Calculated properties

Task: estimate the r2SCAN result for MgCu4Au5 in P4/mmm.
Answer: Fermi-level density of states g(E_F) in the presence of SOC 0.28 per eV per atom